Calculated properties

Compound & Symmetry & Case & Method & Near-Fermi-level density of states (DOS, window half-width ≈ 0.4 eV) [states/eV per atom] \\
\hline
NbAgIn2 & P4/mmm, tetragonal & point defect V(Ag)⁰, 32-atom supercell & r²SCAN & 0.331 \\